Simulation summary

Task: estimate the r2SCAN result for Re on Ta's site in amorphous Ta36Si14N50 (mean over sites) (remark: not checked against measurements; a learned potential made the glass; only 1 site gave a value).
Answer: energy of substitution with Re and Ta chemical potentials taken from the bulk elements 1.12 eV

Q: What does r²SCAN+rVV10 with HSE06 band edges give for Al on Mo's site in 3R-MoS2 [R3m] (remark: this method missed its lab check)?
A: The most positive stable charge state is 0.00 e.

Q: What does r2SCAN give for O hopping between interstitial positions in Pd [Fm-3m] (at the highest saddle for diffusion in three dimensions, O next to 3 Pd) (remark: run without spin, though r2SCAN would give the crystal moments)?
A: The minimum O-Pd distance is 1.94 angstrom, the distance between the O atom and the closest Pd site of the perfect lattice is 1.64 angstrom and the jump length of O is 1.69 angstrom.

Task: estimate the r2SCAN result for Ag on Nb's site at the top of the slip by 1/2[1-11] on (110) in Nb [Im-3m].
Answer: Q_Bader(Ag), site nearest the fault plane -1.05 e, nearest-neighbour distance of Ag at the site closest to the fault plane 2.84 angstrom, Bader charge on Ag in the bulk-like region far from the fault -1.09 e, nearest-neighbor distance of Ag far from the fault 2.911 angstrom and relaxation volume at a bulk-like site far from the fault plane -1.1 Å³

Task: estimate the ωB97M-V//ωB97X-D3(BJ) result for gaseous RhCp(C2Me2)(CO) (name: (2-butyne)(carbonyl)(cyclopentadienyl)rhodium) (remark: not checked against measurements).
Answer: ionisation energy (vertical) 7.24 eV, adiabatic ionization energy 6.67 eV and adiabatic EA with rearrangement of the anion 0.08 eV

Task: estimate the LDA result for HfO2 (polar orthorhombic Pca2₁) doped with Y on 12.5% of the cation sublattice and charge-balanced by vacancies on 3.12% of O sites (stress-free, one quasi-random Hf28Y4O62 cell) (remark: not checked against measurements).
Answer: polycrystalline bulk modulus in the Hill approximation 223 GPa and Hill shear modulus, GH 93 GPa

Q: What does transition-state theory on optB88-vdW//r²SCAN+rVV10 give for the reaction C2H2N3* + H2 → triazole + H* at a full inhibitor layer of 1,2,4-triazole (bound by triazole + OH* → C2H2N3* + H2O; 3.4 per nm²) on non-crystalline SiO2 with 4.1 surface OH groups per square nanometer (1.45 nm² cell, gas at 10 Pa) (remark: r2SCAN+rVV10 missed its lab check on layers' densities and losses; one patch of a glass that a learned potential made; the loss may only thin the layer; the slab has a lower form)?
A: The common logarithm of the net per-site reaction rate in s⁻¹ at 150 °C, competition from other reactions ignored is -13.9, the common logarithm of the net per-site reaction rate in s⁻¹ at 250 °C, competition from other reactions ignored is -10.8, the common logarithm of the net per-site reaction rate in s⁻¹ at 350 °C, competition from other reactions ignored is -8.7 and the common logarithm of the net per-site reaction rate in s⁻¹ at 450 °C, competition from other reactions ignored is -7.1.

Task: estimate the ωB97M-V//ωB97X-D3(BJ) result for the gas-phase dissociative electron attachment e⁻ + Mg(OH)(OMe) → Mg(OMe)⁻ + OH (remark: not checked against measurements).
Answer: thermochemical onset at 0 K 3.43 eV

Task: estimate the transition-state theory on optB88-vdW//r²SCAN+rVV10 result for the reaction Mo(NtBu)2(NMe2)2 → Mo(NtBu)(NMe2)2* + NtBu* (Mo(NtBu)2(NMe2)2 = bis(tert-butylimido)bis(dimethylamido)molybdenum) at a full inhibitor layer of acetylacetone (enol) (bound by Hacac → C5H7O2* + ½ H2; 2.7 per nm²), less one molecule per cell, on bare W(110) (1.48 nm² cell, gas at 10 Pa) (remark: not checked against measurements; the inhibitors move aside, over an unknown barrier; with estimated vibrations).
Answer: log10 of the forward rate constant from the adsorbed state (s⁻¹) at 250 °C -2.2

Q: What does harmonic transition-state theory on optB88-vdW//rev-vdW-DF2 give for the reaction CHCCC* → CHC* + C2* on Ru(0001) (remark: the same calculation in rev-vdW-DF2 missed its lab check on barriers)?
A: The log₁₀ of the forward rate constant kf (s⁻¹) at 200 °C is -1.0, the log₁₀ of the forward rate constant kf (s⁻¹) at 300 °C is 1.4, the log₁₀ of the forward rate constant kf (s⁻¹) at 400 °C is 3.1 and the 300 °C reverse rate constant per site at unit coverages, log10(k/s⁻¹) is 0.1.

Task: estimate the optB88-vdW//rev-vdW-DF2 result for star-C4 adsorbed on Si-terminated C54-TiSi2(111) (star-C4: three bare carbon atoms around a fourth) (remark: the same calculation in rev-vdW-DF2 missed its lab check).
Answer: energy of formation from CH4(g) and H2(g) 6.65 eV

Task: estimate the HSE06 (partly with r²SCAN force constants) + T-matrix and Boltzmann transport result for the point defect O_N in β-Si3N4 (2c (on the threefold axis) N site, charge -1, no free-carrier scattering, 1e20 defects/cm³, averaged over directions) (remark: the same calculation in r2SCAN missed its lab check on dopants that give free carriers; the defect's scattering is probably a little low; this method makes the pure crystal's conductivity far too high; a defect's relative effect may be much too large).
Answer: reduction in lattice thermal conductivity at 300 K 45 %

Q: What does binary-encounter-Bethe (BEB) theory on Hartree-Fock orbitals with an ωB97M-V threshold give for gaseous CH2FCF2 (name: 1,1,2-trifluoroethyl radical)?
A: The maximum total electron-impact ionization cross section is 6.54 Å².

Q: What does r²SCAN-D4//ωB97X-D3(BJ) give for the gas-phase ion-pair formation e⁻ + TaCl4(NHMe) → TaCl3(NHMe)⁺ + Cl⁻ + e⁻ (remark: not checked against measurements)?
A: The thermochemical onset at 0 K is 6.82 eV.

Task: estimate the LAK on r²SCAN geometries result for a Ga atom (bonded to 4 O; 3.39 Å from the defect) at an O vacancy holding one H (charge -1; as H on metal; the missing O was bonded to 1 In, 1 Ga and 2 Zn; nearest metals Ga at 1.2 Å, Ga at 1.7 Å, Ga at 2.8 Å, Zn at 3.0 Å and In at 3.3 Å) in a-InGaZnO4 (cooling rate 3 K/ps) (remark: such values missed their lab check; a learned potential made the glass; it may ionize in a larger cell; metals trap two of the electrons, and in HSE06 such forms are almost never as stable as charge +1).
Answer: ⁷¹Ga NMR quadrupolar coupling parameter C_Q -10.8 MHz

Q: What does PBEsol+SOC + Landauer transport give for F at the [1-10]-tilt Σ11 (113) symmetric grain boundary in fcc Ir (substituting for Ir, 2.72 solute atoms per nm²) (remark: the same calculation in r2SCAN missed its lab check on pure metals' clean boundaries; may not be converged)?
A: The added area-specific resistance vs. the undoped boundary is 0.172 fΩ m², the RA product is 0.504 fΩ m², the average electron reflection coefficient is 49.4 % and the Landauer conductance per unit area is 0.9798 ×10¹⁵ S/m².

Task: estimate the ωB97M-V//PBE0-D3(BJ) result for the gas-phase reaction SeH(OSiMe3) → SeH + OSiMe3 (remark: not checked against measurements).
Answer: bond strength as the dissociation enthalpy at T = 298 K 258.7 kJ/mol, reaction Gibbs energy, ΔrG, at T = 298 K and p = 1 bar 215 kJ/mol, reaction Gibbs energy, ΔrG, at T = 500 K and p = 1 bar 184 kJ/mol and reaction Gibbs energy, ΔrG, at T = 700 K and p = 1 bar 154 kJ/mol

Q: What does r²SCAN+rVV10 give for a surface Ni atom (bonded to 6 Al and 4 Ni, and to N of the adsorbate; 0.2 Å below the adsorbate-free surface's top heavy atom) beside intact adsorbed Co(CO)3(NO) on clean NiAl(110) slab (coverage 1.08 per nm²)?
A: The length of the shortest nickel–aluminum bond is 2.37 angstrom, the max. Ni-Al bond distance is 2.69 angstrom, the shortest Ni-Ni bond distance is 2.68 angstrom, the maximum Ni–Ni bond length is 3.00 angstrom and the bond length between surface Ni and adsorbate N is 1.87 angstrom.

Task: estimate the transition-state theory on optB88-vdW//r²SCAN+rVV10 result for the reaction O-H* + MoCl5 → O-MoCl4* + HCl on SiC (4H polytype, (0001) surface, one OH bound to each top Si) (0.98 nm² cell, gas at 10 Pa) (remark: r2SCAN+rVV10 missed its lab check on sticking probabilities; a higher saddle may lie on the way; on the hexagonally stacked one of this polytype's two terraces).
Answer: Arrhenius activation energy referenced to the adsorbed state at 250 °C 0.59 eV, log10 of the forward rate constant from the adsorbed state (s⁻¹) at 250 °C 4.8, log10 of the reverse rate constant in s⁻¹ at 250 °C 3.9 and log10 of the reactive sticking coefficient at 250 °C -7.3

Task: estimate the HSE06 result for the point defect Va_Hf in polar orthorhombic HfO2 [Pca21] (charge -1, spin 1/2, about C1 symmetry, nucleus: O with 1 O at 1.32 Å and 2 Hf at 2.26 to 2.39 Å, 1.32 Å from the atom with the most spin) (remark: the state is in doubt; the electron may be partly the host's own).
Answer: isotropic ¹⁷O HFCC -38.3 MHz, ¹⁷O anisotropic hfi parameter (A∥ − a)/2 -58.7 MHz, ¹⁷O CQ -14.4 MHz, EFG asymmetry parameter η 0.70, spin density integrated over the atom's Voronoi cell 0.325 electrons and local s-channel spin population (PAW-sphere projection) 0.006 electrons

Task: estimate the r²SCAN+rVV10//rev-vdW-DF2 result for cyclo[CH2CH2CH2CH2CH2CH2] adsorbed on Al-terminated Al3Ti(110) (remark: the same calculation in rev-vdW-DF2 missed its lab check on binding energies).
Answer: Gibbs adsorption energy within the harmonic approximation at 200 °C and 10 Pa 0.71 eV, Gibbs adsorption energy within the harmonic approximation at 300 °C and 10 Pa 0.93 eV and Gibbs adsorption energy within the harmonic approximation at 400 °C and 10 Pa 1.14 eV

Q: What does r²SCAN+rVV10 give for HfO2 (polar orthorhombic Pca2₁) doped with Y on 6.25% of the cation sublattice and charge-balanced by vacancies on 1.56% of O sites ((111) film at +3% biaxial strain, one quasi-random Hf30Y2O63 cell)?
A: The mean Z* of Y is 3.94 e, the mean Z* of Hf is 5.17 e and the mean Z* of O is -2.59 e.

Q: What does ωB97M-V//ωB97X-D3(BJ) give for the gas-phase electron-impact dissociative ionization e + NbOBr → NbO⁺ + Br + 2e (remark: not checked against measurements)?
A: The thermochemical onset at 0 K is 10.85 eV.

Q: What does HSE06 (partly with r²SCAN force constants) + T-matrix and Boltzmann transport give for the point defect Bi_Mg in rock-salt MgO (charge +1, no free-carrier scattering) (remark: the same calculation in r2SCAN missed its lab check on dopants that give free carriers; the defect's scattering is probably a little low)?
A: The 300 K lattice thermal conductivity at a defect density of 1E17 cm-3 is 54.8 W/(m K), the phonon heat conductivity for 1 × 10¹⁸ defects per cubic centimetre at 300 K is 54.2 W/(m K), the phonon contribution to the thermal conductivity at 300 K with 1 × 10¹⁹ defects per cm³ is 49.8 W/(m K), the κ_latt(300 K) at a defect concentration of 1×10²⁰ cm⁻³ is 32.8 W/(m K) and the lattice thermal conductivity at 300 K for a defect concentration of 1 × 10²¹ cm⁻³ is 11.2 W/(m K).

Q: What does HSE06 on r²SCAN geometries give for heavily doped InGaZnO4 (R3m) in which 1.4×10²¹ tungsten atoms per cm³ replace 11.1% of the gallium atoms (crystal with Ga and Zn in separate layers, periodic array of neutral dopants, at the undoped r2SCAN lattice, site symmetry m, no spin-orbit coupling) (remark: not checked against measurements; another form is close in energy, and other methods may prefer it)?
A: The electron Fermi energy (EF − Ec) with the donors replaced by host atoms and their electrons compensated by jellium is 1.374 eV.

Task: estimate the ωB97M-V//ωB97X-D3(BJ) result for gaseous FeI3⁺ (rearranged, cation of: iron triiodide).
Answer: lowest-energy spin multiplicity 5

Q: What does r²SCAN+rVV10 give for one N2 molecule in amorphous organosilicate dielectric (SiCOH) averaging 0.33 methyl groups per silicon atom (simulated as Si30C10O55H30) (at one cell's lowest site, centred 2.81 Å from the nearest atom of the undisturbed glass, closest contact N to H 2.88 Å, at rest) (remark: the glass is a bond-switching model)?
A: The net AIM charge on the molecule is 0.00 e, the bond length r of the molecule is 1.112 angstrom, the maximum host-atom displacement is 0.17 angstrom and the strain energy E_strain of the host glass is 0.00 eV.

Task: estimate the r²SCAN+rVV10 result for the band of the skeletal bend at Mo bonded to Cl, Ge and two O (one mode per cell) at the reacting site after the step Ge-H* + MoO2Cl2 → Ge-MoO2Cl* + HCl on H/Ge(100)-(2×1) at 1 ML coverage (one H on each dimerized Ge) (1.3 nm² cell) (remark: the product may have lower forms).
Answer: harmonic frequency 330 cm⁻¹ and harmonic vibrational frequency upon H-to-D isotopic substitution 330 cm⁻¹

Q: What does r²SCAN molecular dynamics give for a recoiling Si atom in SiGe [F-43m] (bonded to 4 Ge, 144-atom cell at 0 K, kicked about 3° off [111], 3° from pointing at a bonded neighbour, on a line that passes 0.1 Å from the Ge atom 2.4 Å ahead, one trajectory after a recoil of 15.7 eV)?
A: The PKA kinetic energy at t = 3.27 fs is 14.67 eV, the PKA kinetic energy at t = 5.55 fs is 12.17 eV, the PKA kinetic energy at t = 8.13 fs is 7.16 eV, the PKA kinetic energy at t = 11.54 fs is 0.79 eV, the PKA kinetic energy at t = 17.3 fs is 2.65 eV and the PKA kinetic energy at t = 25.75 fs is 5.04 eV.

Task: estimate the r2SCAN result for the point defect Re_Ga in zinc-blende GaAs [F-43m] (net spin 1 μB at charge +1 and 0 μB at charge 0) (remark: such barriers missed their lab check, and real ones can be far lower).
Answer: classical thermal barrier for electron capture from the 1D configuration-coordinate model, starting charge state +1 1.94 eV, ΔEb for e⁻ capture (Marcus), initial charge state +1 2.27 eV and non-radiative hole-capture barrier by Marcus theory, starting from charge state 0 0.02 eV

Task: estimate the RPBE//rev-vdW-DF2 result for the reaction Mo(cyclo[C(CHCH3)CHCHCHCHCH])* → Mo* + cyclo[C(CHCH3)CHCHCHCHCH]* on Mo(111) (remark: a much lower path may exist; an earlier saddle may be higher; no saddle, and the path may rise further).
Answer: barrier along the proposed path, relative to the adsorbed reactant 1.66 eV

Q: What does LAK + Boltzmann transport with a constant relaxation time give for MoAl4 [Cm] (r2SCAN structure, axes c < a < b) (remark: the same calculation in r2SCAN missed its lab check on Hall coefficients for a constant mean free path; the mean Hall coefficient's sign depends on the scattering that is assumed; so anisotropic that a polycrystal's value can lie far from the mean)?
A: The directional mean of the ordinary Hall coefficient for ωcτ ≪ 1 at 295 K (RH < 0 for electrons) is -3.62 ×10⁻¹⁰ m³/C.